Within r2SCAN with spin–orbit coupling, conduction electrons in Cd₂Sn₂As₃P [C2, #5] (remark: The undoped crystal's own electrons and holes change the coefficient by 10 μV/K or more up to 10¹⁸ per cm³ at 600 K and up to 10¹⁸ at 900 K, and the second set's often at heavier doping and lower temperature too. Those values hang on the gap, and on giving electrons and holes the same relaxation time. r2SCAN usually makes a gap too narrow. HSE06 gives these bands a gap of 0.50 eV) is found to have a thermoelectric power at 300 K and a carrier density of 1e+18 cm⁻³ of -88 uV/K and a thermoelectric power at 300 K and a carrier density of 1e+19 cm⁻³ of -35 uV/K. Within r2SCAN with spin–orbit coupling, holes in Cd2OSe [I-42d] (remark: The undoped crystal's own electrons and holes change the coefficient by 10 μV/K or more up to 10¹⁸ per cm³ at 300 K, up to 10¹⁹ at 600 K and up to 10²⁰ at 900 K, and the second set's often at heavier doping and lower temperature too. Those values, of which some even have their sign reversed, hang on the gap, and on giving electrons and holes the same relaxation time. r2SCAN usually makes a gap too narrow. HSE06 gives these bands a gap of 0.81 eV) is found to have a thermoelectric power at 300 K and a carrier density of 1e+18 cm⁻³ of 529 uV/K, a thermoelectric power at 300 K and a carrier density of 1e+19 cm⁻³ of 345 uV/K, a thermoelectric power at 300 K and a carrier density of 1e+20 cm⁻³ of 174 uV/K and a thermoelectric power at 300 K and a carrier density of 1e+21 cm⁻³ of 71 uV/K. Within HSE06 with spin–orbit coupling, Ca2N2F [C2/c] is found to have a Seebeck coefficient S (undoped, DOS scattering, 300 K) of 6 uV/K, a Seebeck coefficient S (undoped, DOS scattering, 600 K) of 12 uV/K and a Seebeck coefficient S (undoped, DOS scattering, 900 K) of 17 uV/K. Within r2SCAN+rVV10, KAl₂(PO₄)₂F·4H₂O [Pba2, #32] is found to have a √⟨u²⟩ per Cartesian component for K at 298 K of 0.132 Å, a √⟨u²⟩ per Cartesian component for Al at 298 K of 0.074 Å, a √⟨u²⟩ per Cartesian component for H at 298 K of 0.162 Å, a √⟨u²⟩ per Cartesian component for P at 298 K of 0.070 Å, a √⟨u²⟩ per Cartesian component for O at 298 K of 0.098 Å and a √⟨u²⟩ per Cartesian component for F at 298 K of 0.092 Å.